Crystal	Method	Remark	Result
decomposition of adsorbed CHNC to adsorbed CH and adsorbed CN on the Ru(0001) surface	harmonic transition-state theory on RPBE//rev-vdW-DF2	-	log10 of the forward rate constant in s⁻¹ at 200 °C 8.4; log10 of the forward rate constant in s⁻¹ at 300 °C 9.3; log10 of the forward rate constant in s⁻¹ at 400 °C 9.9; 300 °C reverse rate constant per site at unit coverages, log10(k/s⁻¹) 0.2
the reaction AlH2* → AlH* + H* on Rh(111)	harmonic transition-state theory on rev-vdW-DF2	this method missed its lab check on barriers; a bond is so stretched that an adsorbate may be little more than its pieces	log10 of the forward rate constant in s⁻¹ at 200 °C 13.0; log10 of the forward rate constant in s⁻¹ at 300 °C 13.1; log10 of the forward rate constant in s⁻¹ at 400 °C 13.1